| Formula | Symmetry | System | Functional | Remark | Result |
|---|---|---|---|---|---|
| V_O with H and F added, near the amorphous HfO$_2$/amorphous InGa$_3$Zn$_2$O$_8$ interface | - | at a depth of 0.7 Å in amorphous InGa$_3$Zn$_2$O$_8$ from interface 1 | TASK | one site in one model; a metastable level in HSE06; the passivant doesn't stay bonded at the defect; the same calculation in HSE06 missed its lab check | trap energy E$_T$ − E$_V$ for the +1/0 transition, with respect to the a-InGa$_3$Zn$_2$O$_8$ valence band 1.61 eV |
| Ag | Fm-3m | Nb on Ag's site at the top of the slip by 1/6[11-2] on (111) | PBEsol on r2SCAN geometries | not checked against measurements; this method finds another magnetic state | segregation energy at the site closest to the fault plane (negative = bound) 0.071 eV; minimum segregation energy among sites near the fault, negative if attractive 0.009 eV |
| H/Si(100)-(2×1) (1 ML, one H per dimer atom) | - | C atom (in C6H18N3Ti; bonded to 3 H and N; one of 6 alike) of the adsorbed product of the step Si-H* + Ti(NMe2)4 → Si-Ti(NMe2)3* + HNMe2, surface coverage 0.85 nm⁻² | PBEsol ΔSCF on r2SCAN+rVV10 geometries | its lab check passed, but had no case like this; the product may have lower forms | C 1s binding energy (referenced to the vacuum level of the adsorbate-free surface, calibrated to one measured line) 290.89 eV |
| Ni(CH3NC(CH3)NCH2)(Me-amd) adsorbed on Ni-terminated δ-Ni2Si(100) (axes b < a < c) | - | Me-amd: N,N'-dimethylacetamidinate | RPBE//rev-vdW-DF2 | the same calculation in rev-vdW-DF2 missed its lab check | formation energy referenced to solid Ni and gas-phase CH$_4$, NH$_3$ and H$_2$ 10.55 eV |